CH2CHC(ads) → CHCHC(ads) + H(ads) on ε-TaN(10-11) (N termination) | optB88-vdW//rev-vdW-DF2 (remark: not checked against measurements) | reaction energy (each species adsorbed separately) -0.18 eV